Within r2SCAN+rVV10, Tl₂WO₆ [Pbcn, orthorhombic] is found to have a cell volume per atom of 12.9 Å3/atom.

Ho₂(SO₄)₃ [Pbcn, orthorhombic] was studied in r2SCAN+rVV10, where its volumetric mass density equals 3.86 g cm⁻³ and its E_hull (compound itself excluded from the hull) equals 17 meV atom⁻¹. In experiments on Ho2(SO4)3 (phase not stated), the density is 3.83 g/cm³ (296 K, sample not very pure, pycnometry).

Ni₂InGaO₅ [P2₁/c, monoclinic] was studied in r2SCAN+U, where its cell volume per atom equals 10.0 Å3/atom.

LiCa₃OsO₆ [R3̄c, rhombohedral] was studied in hybrid DFT (HSE06), where its total magnetic moment per atom equals 0.00 μB per atom.

Mg₃Mo [Cmcm, orthorhombic] was studied in DFT (r2SCAN), where its ΔE_f equals 0.37 eV per atom.

Within DFT (r2SCAN), YNiRuIr [Cm, monoclinic] is found to have a cell volume per atom of 16.3 Å3/atom.

Nb₃As₄ [Pnma, orthorhombic] was studied in r2SCAN+rVV10, where its ΔE_f equals -0.56 eV per atom.

Within DFT (r2SCAN), FeGaGe2 [I4/mmm] (no spin) is found to have a cell volume per atom of 15.7 Å3/atom.